With PBEsol, we obtain for MoTaV2Ge2 in P4mm a lowest zone-centre optic mode frequency (negative when imaginary) of 81.45 cm^-1. Calculations on Bi₃Mg₄K in R3̄m, rhombohedral with PBEsol+D3 yield a lowest zone-centre optic mode frequency (negative when imaginary) of 39.20 cm^-1. Calculations on AuNa₂KO₂ in Pnnm, orthorhombic with WC yield a lowest zone-centre optic mode frequency (negative when imaginary) of 50.11 cm^-1. Calculations on Sn2AsS in R-3m (-3.6% uniaxial strain along [11-20], other dimensions held) with PET-OMat-S (machine-learned potential) yield a lowest zone-centre optic mode frequency (negative when imaginary) of 32.48 cm^-1. Calculations on AlGa₄InP₆ in P3m1, trigonal with PET-MAD-S 1.6 (machine-learned potential) yield a lowest zone-centre optic mode frequency (negative when imaginary) of 42.92 cm^-1, an isotropic average of the lattice thermal conductivity tensor at 300 K of 38.40 W/m-K, an in-plane (⊥ c) lattice thermal conductivity at 300 K of 45.12 W/m-K, a c-axis lattice thermal conductivity at 300 K of 24.97 W/m-K and a directionally averaged lattice thermal conductivity at 300 K without isotope scattering of 39.53 W/m-K. Calculations on Mg5S4Te in I-4m2 with PBEsol yield a lowest zone-centre optic mode frequency (negative when imaginary) of 47.63 cm^-1, an average electronic part of the relative permittivity of 4.521, an orientationally averaged refractive index in the long-wavelength limit of 2.126 and an optical birefringence (extraordinary minus ordinary) of -0.004. Calculations on Bi₄Sb₂S₃ in P3̄m1, trigonal with r²SCAN+D3(BJ) yield a lowest zone-centre optic mode frequency (negative when imaginary) of -51.18 cm^-1. Calculations on PbCs₂GeBr₆ in R3̄, rhombohedral (at 3 GPa) with PBEsol yield a lowest zone-centre optic mode frequency (negative when imaginary) of 16.34 cm^-1.